When polar orthorhombic (Pca21) HfO2 with Mg on 3.12% of the cation sites and Mo on 3.12% of the cation sites (zero stress, single Hf30MgMoO64 SQS, homogeneous polarization switching via Pbcm, O ions crossing the cation planes) is calculated with HSE06 on r²SCAN+rVV10 geometries (remark: not checked against measurements), the polarisation switching barrier is 189.1 meV per formula unit.
We ran DFT (LDA) on polar orthorhombic HfO2 (No. 29) with 3.12% of the anions replaced by N and 1.56% of the O sites vacant to balance charge ((111) orientation, 0% equibiaxial strain, Hf32O61N2 simulation cell, homogeneous P reversal via Pbcm, O traversing the metal-ion planes) (remark: not checked against measurements) and found that its polarisation switching barrier is 181.6 meV per formula unit, its ΔE between final and initial polarization states, E_final − E_initial, with dopants kept on their original sites is 20.8 meV per formula unit and its P_s along c (ΔP/2) is 67.1 μC cm⁻².
When polar orthorhombic ZrO2 (space group 29) with cation-site Be at 3.12% and compensating O vacancies on 1.56% of the O sublattice (Zr31BeO63 SQS (one configuration), (111) film strained biaxially by -2%, collective polarization reversal, anions crossing the cation planes, Pbcm-mediated) is calculated with DFT (LDA) (remark: not checked against measurements), the polarisation switching barrier is 110.3 meV per formula unit, the ΔE between final and initial polarization states, E_final − E_initial, with dopants kept on their original sites is 4.8 meV per formula unit and the P_s along c (ΔP/2) is 72.7 μC cm⁻².
When polar orthorhombic (Pca21) ZrO2 with Sc on 12.5% of the cation sites and Mo on 6.25% of the cation sites (stress-free, one quasi-random Zr26Sc4Mo2O64 cell, lowest unconstrained path found for polarization reversal in 32 formula units) is calculated with DFT (LDA) (remark: not checked against measurements), the polarisation switching barrier is 17.8 meV per formula unit.
We ran r²SCAN+rVV10 on O-doped wurtzite Al0.75Sc0.25N with O on 6.25% of anion sites and charge-compensating vacancies on 2.08% of cation sites ((0001) film biaxially strained by -3%, one Al35Sc12N45O3 SQS, P reversal in 48 f.u., lowest path found, path unconstrained) (remark: not checked against measurements) and found that its polarisation switching barrier is 79.6 meV per formula unit.
We ran DFT (LDA) on polar orthorhombic (Pca21) Hf0.25Zr0.75O2 with Al on 6.25% of the cation sites and compensating vacancies on 1.56% of the O sites (stress-free, one quasi-random Zr23Hf7Al2O63 cell, lowest unconstrained path found for polarization reversal in 32 formula units) (remark: not checked against measurements) and found that its polarisation switching barrier is 29.6 meV per formula unit.
When polar orthorhombic HfO2 (space group 29) with cation-site Sc at 12.5% and compensating O vacancies on 3.12% of the O sublattice ((001) film biaxially strained by -2%, one Hf28Sc4O62 SQS, P reversal in 32 f.u., lowest path found, path unconstrained) is calculated with DFT-r2SCAN (remark: not checked against measurements; the path passes a structure below both polar states), the polarisation switching barrier is 26.6 meV per formula unit.
When (Sr, Zr)-codoped w-GaN with Sr on 4.17% and Zr on 4.17% of cation sites (zero external stress, single Ga44Sr2Zr2N48 SQS cell, concerted ferroelectric switching via layered hexagonal geometry) is calculated with DFT-r2SCAN (remark: not checked against measurements), the polarisation switching barrier is 434.2 meV per formula unit, the ΔE between final and initial polarization states, E_final − E_initial, with dopants kept on their original sites is 6.7 meV per formula unit and the P_s along c (ΔP/2) is 128.0 μC cm⁻².
When polar orthorhombic (Pca21) Hf0.5Zr0.5O2 with Zn on 6.25% of the cation sites and W on 6.25% of the cation sites (zero stress, single Hf14Zr14Zn2W2O64 SQS, homogeneous polarization switching via Pbcm, O ions crossing the cation planes) is calculated with r²SCAN+rVV10 (remark: not checked against measurements), the polarisation switching barrier is 130.5 meV per formula unit, the ΔE between final and initial polarization states, E_final − E_initial, with dopants kept on their original sites is 2.9 meV per formula unit and the P_s along c (ΔP/2) is 69.0 μC cm⁻².
We ran DFT (LDA) on polar orthorhombic Hf0.25Zr0.75O2 (space group 29) with cation-site Ca at 6.25% and compensating O vacancies on 3.12% of the O sublattice (zero stress, single Zr23Hf7Ca2O62 SQS, homogeneous polarization switching via Pbcm, O ions crossing the cation planes) (remark: not checked against measurements) and found that its polarisation switching barrier is 134.8 meV per formula unit, its ΔE between final and initial polarization states, E_final − E_initial, with dopants kept on their original sites is 0.3 meV per formula unit and its P_s along c (ΔP/2) is 64.0 μC cm⁻².
When polar orthorhombic (Pca21) Hf0.5Zr0.5O2 with La on 3.12% of the cation sites and P on 3.12% of the cation sites (stress-free, one quasi-random Hf15Zr15LaPO64 cell, uniform polarization reversal with the polar and spacer layers swapping roles) is calculated with DFT-r2SCAN (remark: not checked against measurements), the polarisation switching barrier is 56.0 meV per formula unit, the ΔE between final and initial polarization states, E_final − E_initial, with dopants kept on their original sites is 26.6 meV per formula unit and the P_s along c (ΔP/2) is 45.5 μC cm⁻².
When polar orthorhombic (Pca21) HfO2 with Al on 12.5% of the cation sites and W on 6.25% of the cation sites (zero stress, single Hf26Al4W2O64 SQS, homogeneous polarization switching via Pbcm, O ions crossing the cation planes) is calculated with DFT-PBEsol (remark: not checked against measurements), the polarisation switching barrier is 166.0 meV per formula unit, the ΔE between final and initial polarization states, E_final − E_initial, with dopants kept on their original sites is -0.2 meV per formula unit and the P_s along c (ΔP/2) is 80.6 μC cm⁻².
When polar orthorhombic (Pca21) HfO2 with Y on 6.25% of the cation sites and Mo on 3.12% of the cation sites (stress-free, one quasi-random Hf29Y2MoO64 cell, uniform polarization reversal with oxygen crossing the cation planes, through Pbcm) is calculated with DFT (LDA) (remark: not checked against measurements), the polarisation switching barrier is 157.2 meV per formula unit, the ΔE between final and initial polarization states, E_final − E_initial, with dopants kept on their original sites is 1.2 meV per formula unit and the P_s along c (ΔP/2) is 67.3 μC cm⁻².
When polar orthorhombic (Pca21) Hf0.5Zr0.5O2 with Mg on 6.25% of the cation sites and Nb on 12.5% of the cation sites (zero stress, single Hf13Zr13Nb4Mg2O64 SQS, homogeneous polarization switching via Pbcm, O ions crossing the cation planes) is calculated with DFT-PBEsol (remark: not checked against measurements), the polarisation switching barrier is 146.2 meV per formula unit, the ΔE between final and initial polarization states, E_final − E_initial, with dopants kept on their original sites is 4.3 meV per formula unit and the P_s along c (ΔP/2) is 68.8 μC cm⁻².
When Y,Ti-codoped polar orthorhombic (Pca2_1) HfO2 with Y on 12.5% and Ti on 6.25% of the cation sites and compensating vacancies on 3.12% of the O sites (zero stress, single Hf26Y4Ti2O62 SQS, homogeneous polarization switching via Pbcm, O ions crossing the cation planes) is calculated with DFT-PBEsol (remark: not checked against measurements; the polar phase is strongly distorted), the polarisation switching barrier is 150.7 meV per formula unit, the ΔE between final and initial polarization states, E_final − E_initial, with dopants kept on their original sites is 33.6 meV per formula unit and the P_s along c (ΔP/2) is 70.5 μC cm⁻².
When wurtzite ZnO with 8.33% Co on the cation sublattice (zero stress, one Zn44Co4O48 SQS supercell, best unconstrained minimum-energy path found for switching 48 f.u.) is calculated with HSE06 on r²SCAN+rVV10 geometries (remark: not checked against measurements; a structure has almost no gap, so the k-mesh may be too coarse), the polarisation switching barrier is 55.0 meV per formula unit.